DFT results

Formula; System; Functional; Remark; Result
native oxide of Co metal (wurtzite CoO(0001) model, 5.7 bridging OH groups per nm²); "reaction [C5H7O2]* + MoCl5 → Cl* + [C5H7O2]MoCl4* at a full inhibitor layer of acetylacetone (enol) (bound by Hacac + OH* → C5H7O2* + H2O; 2.8 per nm²), 1.40 nm² cell, gas at 10 Pa"; transition-state theory on rev-vdW-DF2//r2SCAN+rVV10; "not checked against measurements; from a constrained structure, not a true saddle; its electronic state is in doubt; the product can fall back, so it assumes a further step that takes 1 s; this method nearly closes the oxide's gap; with estimated vibrations"; "lg(r_net / s⁻¹) per site, competing pathways excluded, T = 250 °C -12.7; lg(r_net / s⁻¹) per site, competing pathways excluded, T = 400 °C -9.8; lg(r_net / s⁻¹) per site, competing pathways excluded, T = 550 °C -7.9"
SiHN(C(CH3)(NCH3))(CH3) adsorbed on Cu(111); -; r2SCAN+rVV10//rev-vdW-DF2; the same calculation in rev-vdW-DF2 missed its lab check; reaction energy of formation from gaseous CH4, NH3, SiH4 and H2 3.66 eV